| Compound | Symmetry | Case | Theory | Result |
|---|---|---|---|---|
| GeSb4Se7 | P-3m1 | - | SCAN+rVV10 | ΔE_f -0.2 eV atom⁻¹ |
| Sc2C | P-3m1, no. 164 | -0.75% (0001) biaxial strain | HSE06 | volume per atom 18 Å^3/atom |